Simulation summary

Calculations on a free-standing 0.61 nm thick (100) film of cubic Al₃Sc (Pm3̄m) (conduction along [011] at 300 K, ordered array of 6 nitrogen adatoms per nm² on the upper face of 3 atomic layers ending in aluminum on both sides) with PBEsol on rescaled r2SCAN geometries (remark: not checked against measurements) yield a ballistic conductance per unit width for a Fermi level shift of -0.2 eV of 4.63 G₀/nm, a ballistic conductance per unit width for a Fermi level shift of -0.1 eV of 3.55 G₀/nm, a ballistic conductance per unit width for a Fermi level shift of +0.1 eV of 2.65 G₀/nm and a ballistic conductance per unit width for a Fermi level shift of +0.2 eV of 2.76 G₀/nm.
With RPBE on rescaled r2SCAN geometries, we obtain for a free-standing 0.74 nm thick (111) film of cubic AlNi (Pm3̄m) (conduction along [12̄1] at 300 K, ordered array of 7.1 oxygen adatoms per nm² on the upper face of 9 atomic layers ending in aluminum on both sides) (remark: not checked against measurements) a ballistic conductance per unit width for a Fermi level shift of -0.2 eV of 5.30 G₀/nm, a ballistic conductance per unit width for a Fermi level shift of -0.1 eV of 4.86 G₀/nm, a ballistic conductance per unit width for a Fermi level shift of +0.1 eV of 6.83 G₀/nm and a ballistic conductance per unit width for a Fermi level shift of +0.2 eV of 6.26 G₀/nm.
Calculations on a free-standing 1.8 nm thick (110) film of cubic Pt (Fm3̄m) (13-monolayer film, J ∥ [001], 300 K) with GGA-PBEsol (remark: not checked against measurements) yield a conductance per unit width in the ballistic limit of 38.8 G₀/nm, a ballistic conductance per unit cross-sectional area of 1.67 ×10¹⁵ S/m², a specific ballistic conductance (G/A) divided by its bulk value of 0.764 and a σ/σ_bulk in the constant relaxation time approximation with τ = τ_bulk of 0.580.
With r²SCAN, we obtain for a free-standing 0.47 nm thick (100) film of cubic Mo (Im3̄m) (3-monolayer film, J ∥ [001], 300 K) (remark: not checked against measurements; magnetic here, unlike the bulk, perhaps spuriously) a conductance per unit width in the ballistic limit of 7.94 G₀/nm, a ballistic conductance per unit cross-sectional area of 1.30 ×10¹⁵ S/m², a specific ballistic conductance (G/A) divided by its bulk value of 1.06, a σ/σ_bulk in the constant relaxation time approximation with τ = τ_bulk of 0.801 and a majority-spin fraction of the ballistic conductance of 68 %.
With RPBE on rescaled r2SCAN geometries, we obtain for a free-standing 0.89 nm thick (111) film of cubic Ir (Fm3̄m) (4-monolayer film, J ∥ [12̄1], 300 K) (remark: not checked against measurements) a conductance per unit width in the ballistic limit of 18.5 G₀/nm, a ballistic conductance per unit cross-sectional area of 1.60 ×10¹⁵ S/m², a specific ballistic conductance (G/A) divided by its bulk value of 0.808 and a σ/σ_bulk in the constant relaxation time approximation with τ = τ_bulk of 0.654.
With PBEsol on rescaled r2SCAN geometries, we obtain for a free-standing 1.07 nm thick (100) film of cubic Cu (Fm3̄m) (6-monolayer film, J ∥ [001], 300 K) (remark: not checked against measurements) a conductance per unit width in the ballistic limit of 14.1 G₀/nm, a ballistic conductance per unit cross-sectional area of 1.02 ×10¹⁵ S/m², a specific ballistic conductance (G/A) divided by its bulk value of 0.913 and a σ/σ_bulk in the constant relaxation time approximation with τ = τ_bulk of 0.858.
Calculations on a free-standing 4.02 nm thick (110) film of cubic AlIr (Pm3̄m) (19-monolayer film, J ∥ [001], 300 K) with r²SCAN (remark: not checked against measurements) yield a ballistic conductance per unit width for a Fermi level shift of -0.2 eV of 20.8 G₀/nm, a ballistic conductance per unit width for a Fermi level shift of -0.1 eV of 20.8 G₀/nm, a ballistic conductance per unit width for a Fermi level shift of +0.1 eV of 20.3 G₀/nm and a ballistic conductance per unit width for a Fermi level shift of +0.2 eV of 22.4 G₀/nm.
With RPBE on rescaled r2SCAN geometries, we obtain for a free-standing 1.71 nm thick (0001) film of hexagonal Ru (P6₃/mmc) (thickness: 8 atomic layers, top-side adsorbate: ordered F at 7.9 atoms/nm², temperature: 300 K, transport direction: [112̄0]) (remark: not checked against measurements) a conductance per unit width in the ballistic limit of 28.5 G₀/nm, a ballistic conductance per unit cross-sectional area of 1.28 ×10¹⁵ S/m², a specific ballistic conductance (G/A) divided by its bulk value of 0.892, a σ/σ_bulk in the constant relaxation time approximation with τ = τ_bulk of 0.674 and a ballistic conductance normalized to the clean-film value in the same crystallographic direction of 0.859.
With r²SCAN, we obtain for a free-standing 0.44 nm thick (0001) film of hexagonal NbSi₂ (P6₂22) (2-monolayer film, J ∥ [101̄0], 300 K) (remark: not checked against measurements) a conductance per unit width in the ballistic limit of 4.42 G₀/nm, a ballistic conductance per unit cross-sectional area of 0.779 ×10¹⁵ S/m², a specific ballistic conductance (G/A) divided by its bulk value of 2.26 and a σ/σ_bulk in the constant relaxation time approximation with τ = τ_bulk of 2.97.
Calculations on a free-standing 2.37 nm thick (111) film of cubic Ag (Fm3̄m) (10-monolayer film, J ∥ [101̄], 300 K) with PBEsol on rescaled r2SCAN geometries (remark: not checked against measurements) yield a ballistic conductance per unit width for a Fermi level shift of -0.2 eV of 27.1 G₀/nm, a ballistic conductance per unit width for a Fermi level shift of -0.1 eV of 27.4 G₀/nm, a ballistic conductance per unit width for a Fermi level shift of +0.1 eV of 28.0 G₀/nm and a ballistic conductance per unit width for a Fermi level shift of +0.2 eV of 28.4 G₀/nm.
With PBEsol on rescaled r2SCAN geometries, we obtain for a free-standing 0.38 nm thick (110) film of cubic NiSi₂ (Fm3̄m) (2-monolayer film, J ∥ [001], 300 K) (remark: not checked against measurements) a conductance per unit width in the ballistic limit of 3.48 G₀/nm, a ballistic conductance per unit cross-sectional area of 0.708 ×10¹⁵ S/m², a specific ballistic conductance (G/A) divided by its bulk value of 1.28 and a σ/σ_bulk in the constant relaxation time approximation with τ = τ_bulk of 1.16.
With PBEsol on rescaled r2SCAN geometries, we obtain for a free-standing 0.23 nm thick (111) film of tetragonal AlTi (P4/mmm) (1 monolayer, T = 300 K, current in the [11̄0] direction, Miller indices based on the 4-atom cell) (remark: not checked against measurements) a ballistic conductance per unit width for a Fermi level shift of -0.2 eV of 4.03 G₀/nm, a ballistic conductance per unit width for a Fermi level shift of -0.1 eV of 4.10 G₀/nm, a ballistic conductance per unit width for a Fermi level shift of +0.1 eV of 4.66 G₀/nm and a ballistic conductance per unit width for a Fermi level shift of +0.2 eV of 5.05 G₀/nm.
Calculations on a free-standing 0.45 nm thick (100) film of cubic AlRh (Pm3̄m) (3-atomic-layer slab, Al termination on both surfaces, 300 K, current ∥ [010]) with RPBE on rescaled r2SCAN geometries (remark: not checked against measurements; the relaxation wasn't fully converged; functionals differ widely on its moments) yield a conductance per unit width in the ballistic limit of 6.55 G₀/nm, a ballistic conductance per unit cross-sectional area of 1.12 ×10¹⁵ S/m², a specific ballistic conductance (G/A) divided by its bulk value of 2.34, a σ/σ_bulk in the constant relaxation time approximation with τ = τ_bulk of 1.72 and a majority-spin fraction of the ballistic conductance of 56 %.
With r²SCAN, we obtain for a free-standing 0.78 nm thick (001) film of tetragonal MoSi₂ (I4/mmm) (6-atomic-layer slab, both surfaces Si-terminated, unrelaxed spacing of 1.29 Å to the subsurface Mo layer, ordered F adlayer (9.7 atoms/nm²) on the top surface, T = 300 K, transport along [010]) (remark: not checked against measurements) a conductance per unit width in the ballistic limit of 5.07 G₀/nm, a ballistic conductance per unit cross-sectional area of 0.502 ×10¹⁵ S/m², a specific ballistic conductance (G/A) divided by its bulk value of 4.64 and a σ/σ_bulk in the constant relaxation time approximation with τ = τ_bulk of 3.32.
Calculations on a free-standing 3.91 nm thick (111) film of cubic Al (Fm3̄m) (17-monolayer film, J ∥ [12̄1], 300 K) with PBEsol on rescaled r2SCAN geometries (remark: not checked against measurements) yield a conductance per unit width in the ballistic limit of 62.6 G₀/nm, a ballistic conductance per unit cross-sectional area of 1.23 ×10¹⁵ S/m², a specific ballistic conductance (G/A) divided by its bulk value of 0.820 and a σ/σ_bulk in the constant relaxation time approximation with τ = τ_bulk of 0.675.
Calculations on a free-standing 3.02 nm thick (0001) film of hexagonal Os (P6₃/mmc) (14-monolayer film, J ∥ [112̄0], 300 K) with r²SCAN (remark: not checked against measurements) yield a conductance per unit width in the ballistic limit of 48.0 G₀/nm, a ballistic conductance per unit cross-sectional area of 1.23 ×10¹⁵ S/m², a specific ballistic conductance (G/A) divided by its bulk value of 1.05 and a σ/σ_bulk in the constant relaxation time approximation with τ = τ_bulk of 0.986.